DFT results

- adsorbed Br atom on the Si-terminated Mo3Si(110) surface precovered with 11.8 O atoms/nm², 1.35 nm² cell: r²SCAN+rVV10//rev-vdW-DF2 (remark: the same calculation in rev-vdW-DF2 missed its lab check on clean surfaces; the surface itself rearranges; the layer has a lower arrangement that the search missed) adsorption energy (negative if bound) -3.00 eV